Computed values

Compound	Case	Method	Remark	¹⁷O QCC (C_Q) [MHz]
underdense amorphous InGaZnO$_4$ of density 4.75 g/cm³	O atom (bonded to 2 In, 1 Ga and 1 Zn at 1.85 to 2.48 Å), defect-free, melt-quenched sample 6	r2SCAN with semicore states	such values missed their lab check; a learned potential made the glass	3.02